Compound, Space group, Case, Method, Remark, Result, expt.
tungsten molybdenum nitride W₂MoN₃, Cm, "(010) slab, 7.2 Å thick film", r²SCAN+D3(BJ)-ATM, doubtful: it includes the strain energy of another functional's geometry, surface energy σ 2.30 J m⁻², -
TiGeO4, C2/c, "Nb substituting for Ti, 1 in 4", BLYP, -, computed largest E_g near the Fermi energy 2.679 eV; computed E_LUMO − E_HOMO 0.000 eV, -
BiGeSbTe₄, P2₁/m, "isolated sheet, thickness of 2 layers", rev-vdW-DF2, -, mean distance to the closest neighbouring atom 2.980 Å; out-of-plane distance between the outermost atoms 24.80 Å; avg. interlayer spacing 13.81 Å, -
Ba2PCl, R-3m, "(11-20) surface, 4.6 Å film", HSE06@PBE, -, electron affinity 1.46 eV, -
intermetallic Mo₃Ir, P4₂/mmc, with -1.2% equibiaxial strain applied parallel to (001), DFT (PBEsol), -, lattice constant a 4.881 Å; c-axis length 4.981 Å, -
sodium lanthanum zirconium oxide NaLaZr₂O₆, Imm2, "substitutional nitrogen on the oxygen site (N(O)) (site 2 of 3), 1/18 substitution", r2SCAN meta-GGA, -, total spin magnetic moment of the cell 1 μ_B; largest on-site spin moment 0.559 μ_B, -
ordered Ta₀.₂₅Nb₀.₇₅Ru, Cmmm, -, DFT (PBE), -, lattice constant a 6.876 Å; unit-cell edge length b 12.02 Å; c-axis length 3.087 Å; density ρ 11.25 g/cm^3; mean distance to the closest neighbouring atom 2.687 Å; shortest interatomic distance d_min 2.657 Å, -
MoSSe, P3m1, "isolated sheet, number of layers: 1", r²SCAN+D3(BJ), -, mean distance to the closest neighbouring atom 2.446 Å; out-of-plane distance between the outermost atoms 3.212 Å; lattice constant a 3.236 Å, -
wurtzite magnesium telluride, P6₃mc, "substitutional gallium on the magnesium site (Ga(Mg)), x_Ga = 25%", DFT (PBEsol), -, computed E_LUMO − E_HOMO 0.000 eV, -
ordered In₀.₅Ga₀.₅P₀.₅Sb₀.₅, P3m1, "substitutional silicon on the phosphorus site (Si(P)), doped with 25% silicon, biaxially strained by +2% in the ordered crystal's own (0001) plane", DFT-LDA, -, mean density of states in a window of roughly ±0.4 eV centred on E_F 0.210 states/eV per atom, -
ordered Hf₀.₅Zr₀.₅GeO₄, I-4, -, HSE06@PBE, -, computed largest E_g near the Fermi energy 5.896 eV; computed E_LUMO − E_HOMO 5.896 eV, -
lithium copper fluoride LiCu₂F₅, Cmcm, "(001) slab, 9.7 Å thick film", DFT (PBEsol), -, E_vac − E_F 7.39 eV, -
AgCrSeTe, R3m, "(11-20) slab, 4.3 Å thick film", DFT (PBEsol), -, electron affinity 5.19 eV, -
BeCdSSe, R3m, "(11-20) slab, 5.8 Å thick film", PBE0@PBE, -, electron affinity 3.09 eV, -
Cd4HgS5, Cm, "N substituting for S (site 3 of 5), 1 in 15", DFT-LDA, doubtful: it includes the strain energy of another functional's geometry, energy of substitution 3.27 eV, -
ordered AlAs₀.₂Sb₀.₈, Cm, -, r2SCAN meta-GGA, -, computed energy band gap 1.35 eV, -
PbSe, -, "(110) film, about 15 Å thick", LAK, -, valence band maximum below the vacuum level 4.52 eV, -
nickel thallium aluminum nitride Ni₆TlAlN₂, P4/mmm, "neutral aluminum vacancy (V(Al)), supercell size: 40 atoms", r2SCAN meta-GGA, -, mean density of states in a window of roughly ±0.4 eV centred on E_F 0.524 states/eV per atom, -
W3Au, Fm-3m, -, DFT (PBE), doubtful: the cell and its end members may not have kept one structure, ΔH_mix from the Im-3m end members Au and W 544.9 meV per atom, -
Al₂AsN, P3m1, -, HSE06 hybrid DFT, -, computed energy band gap 0.00 eV, -
ordered Al₀.₅Ga₁.₅NP, P3m1, -, DFT (PBEsol), -, compression modulus 111 GPa, -
D019 Mg₃Sn, -, "(0001) slab, 7.7 Å thick film", r2SCAN meta-GGA, -, surface energy σ 0.53 J m⁻², -
intermetallic TiNbAl₄, Amm2, "(010) slab, 3.9 Å thick film", DFT (PBEsol), -, mean density of states in a window of roughly ±0.2 eV centred on E_F 1.000 states/eV per atom, -
lanthanum gallium oxide, Imma, "substitutional titanium on the lanthanum site (Ti(La)), 1/6 substitution", DFT (PBEsol), -, computed largest E_g near the Fermi energy 2.924 eV; computed E_LUMO − E_HOMO 0.214 eV, "undoped LaGaO3 (orthorhombic perovskite, Pnma): band gap = 4.4 eV"